[PBEsol] wurtzite aluminum nitride, Ni_Al, charge q = 0, 2S = 3: on-site spring constant k_min of nickel in the most compliant direction = 12.7 eV/Å², Ni self-force constant in the principal direction of intermediate stiffness = 13.6 eV/Å², on-site IFC of Ni (stiffest axis) = 13.6 eV/Å²
[r²SCAN] silicon-I, Ni_Si, neutral charge state (remark: rough, as its electronic state depends on the k-points; rough, as an atom is too loosely held to be harmonic): on-site spring constant k_min of nickel in the most compliant direction = 9.5 eV/Å², Ni self-force constant in the principal direction of intermediate stiffness = 9.8 eV/Å², on-site IFC of Ni (stiffest axis) = 15.8 eV/Å²